DFT results

At the DFT-r2SCAN level, Ca4PtIn (space group C2/c) shows a real part of the relative permittivity at 633 nm of -8.4 and an imaginary part of the dielectric function at 633 nm of 12.
At the DFT-r2SCAN level, intermetallic Ni2Rh5Pt (space group No. 139) shows a real part of the relative permittivity at 633 nm of -29 and an imaginary part of the dielectric function at 633 nm of 30.
According to DFT-r2SCAN, intermetallic TiWRh6 (space group No. 123) has a real part of the relative permittivity at 633 nm of 4.6 and an imaginary part of the dielectric function at 633 nm of 53.
According to DFT-r2SCAN, intermetallic LaNiPdAl (space group No. 186) has a real part of the relative permittivity at 633 nm of 0.19 and an imaginary part of the dielectric function at 633 nm of 16.
According to DFT-r2SCAN, Na3Sr(BO3)2 (space group No. 164) has a real part of the relative permittivity at 633 nm of 1.1 and an imaginary part of the dielectric function at 633 nm of 0.50.
According to DFT-r2SCAN, intermetallic Ag3Zn2Al (space group No. 65) has a real part of the relative permittivity at 633 nm of -7.5 and an imaginary part of the dielectric function at 633 nm of 20.
At the DFT-r2SCAN level, Pu2C3-type lanthanum sesquicarbide shows a real part of the relative permittivity at 633 nm of -2.5 and an imaginary part of the dielectric function at 633 nm of 5.9.
According to DFT-r2SCAN, Sc3Ru2Sn (space group P4/mmm) has a real part of the relative permittivity at 633 nm of -1.3 and an imaginary part of the dielectric function at 633 nm of 20.
According to DFT-r2SCAN, intermetallic Ca3Pd2Au9 (space group No. 71) has a real part of the relative permittivity at 633 nm of -2.5 and an imaginary part of the dielectric function at 633 nm of 13.
At the DFT-r2SCAN level, V6PdGa (space group Pm-3) shows a real part of the relative permittivity at 633 nm of -4.7 and an imaginary part of the dielectric function at 633 nm of 31.
At the DFT-r2SCAN level, intermetallic CaIrSn (space group No. 189) shows a real part of the relative permittivity at 633 nm of -3.4 and an imaginary part of the dielectric function at 633 nm of 18.
According to DFT-r2SCAN, Ta3C2 (space group P-3m1) has a real part of the relative permittivity at 633 nm of 3.3 and an imaginary part of the dielectric function at 633 nm of 25.
At the DFT-r2SCAN level, hcp copper (space group No. 194) shows a real part of the relative permittivity at 633 nm of -12 and an imaginary part of the dielectric function at 633 nm of 15.
At the DFT-r2SCAN level, the rhodium copper antimonide Rh2CuSb (space group No. 225) shows a real part of the relative permittivity at 633 nm of -4.6 and an imaginary part of the dielectric function at 633 nm of 15.
According to DFT-r2SCAN, intermetallic La2PtZn2 (space group No. 12) has a real part of the relative permittivity at 633 nm of -10 and an imaginary part of the dielectric function at 633 nm of 12.
According to DFT-r2SCAN, intermetallic Mg6Ni2Sn (space group No. 71) has a real part of the relative permittivity at 633 nm of -9.0 and an imaginary part of the dielectric function at 633 nm of 23.
At the DFT-r2SCAN level, the lanthanum gallium silicide LaGaSi (space group No. 194) shows a real part of the relative permittivity at 633 nm of -0.81 and an imaginary part of the dielectric function at 633 nm of 15.
At the DFT-r2SCAN level, intermetallic YAu2Zn2Ga2 (space group No. 166) shows a real part of the relative permittivity at 633 nm of -4.3 and an imaginary part of the dielectric function at 633 nm of 13.
At the DFT-r2SCAN level, intermetallic Ta4Cr3Fe (space group No. 47) shows a real part of the relative permittivity at 633 nm of 12 and an imaginary part of the dielectric function at 633 nm of 26.
At the DFT-r2SCAN level, intermetallic Pd2CuAl (space group No. 139) shows a real part of the relative permittivity at 633 nm of -6.8 and an imaginary part of the dielectric function at 633 nm of 15.
At the r2SCAN+rVV10 level, ZnSb (space group P-1) shows a real part of the relative permittivity at 633 nm of 14 and an imaginary part of the dielectric function at 633 nm of 16.
At the DFT-r2SCAN level, La2PdSi (space group Amm2) shows a real part of the relative permittivity at 633 nm of 0.22 and an imaginary part of the dielectric function at 633 nm of 16.
According to DFT-r2SCAN, intermetallic Mg8Ag2Sn (space group No. 12) has a real part of the relative permittivity at 633 nm of -24 and an imaginary part of the dielectric function at 633 nm of 18.
According to DFT-r2SCAN, intermetallic Sc2PtSn (space group No. 11) has a real part of the relative permittivity at 633 nm of 0.36 and an imaginary part of the dielectric function at 633 nm of 20.
At the DFT-r2SCAN level, intermetallic Y2Pd4Au3 (space group No. 12) shows a real part of the relative permittivity at 633 nm of 0.46 and an imaginary part of the dielectric function at 633 nm of 15.
At the DFT-r2SCAN level, Ta4BAs (space group No. 124) shows a real part of the relative permittivity at 633 nm of 3.6 and an imaginary part of the dielectric function at 633 nm of 25.
At the DFT-r2SCAN level, the calcium lanthanum rhodium silicide CaLa3Rh2Si6 (space group No. 191) shows a real part of the relative permittivity at 633 nm of 6.1 and an imaginary part of the dielectric function at 633 nm of 14.
According to DFT-r2SCAN, intermetallic Sr2Ag3In6 (space group No. 189) has a real part of the relative permittivity at 633 nm of -7.9 and an imaginary part of the dielectric function at 633 nm of 22.
At the DFT-r2SCAN level, Pa3B2C4 (space group No. 71) shows a real part of the relative permittivity at 633 nm of 7.8 and an imaginary part of the dielectric function at 633 nm of 18.
At the DFT-r2SCAN level, intermetallic VCrCo2 (space group No. 123) shows a real part of the relative permittivity at 633 nm of 12 and an imaginary part of the dielectric function at 633 nm of 31.
At the DFT-r2SCAN level, intermetallic Ca2PtZn3 (space group No. 194) shows a real part of the relative permittivity at 633 nm of -6.0 and an imaginary part of the dielectric function at 633 nm of 17.
According to DFT-r2SCAN, intermetallic SrPdIn (space group No. 12) has a real part of the relative permittivity at 633 nm of -9.4 and an imaginary part of the dielectric function at 633 nm of 9.7.